α-cristobalite SiO2(101) with 4.9 OCH3 per nm², band of the O-C stretch of CH3 bonded to O (mixed with the Si-O stretch of O bonded to C and Si; skeletal bend at Si bonded to four O; 8 modes per cell), 1.6 nm² cell by r2SCAN+rVV10 (remark: not checked against measurements) => infrared intensity (per cell, field normal to the surface) 560 km/mol
clean Si(001)-2×1, band of the bend of GeH bonded to Ge and two Si (2 modes per cell) at the reacting site after the step SiH2Cl2(g) → SiHCl2* + H* (at the two atoms of one dimer (bare Ge and bare Ge)), 2.4 nm² cell by PBEsol (remark: not checked against measurements; the product may have lower forms; rough, from few k-points) => infrared intensity (per cell, summed over both in-plane directions) 550 km/mol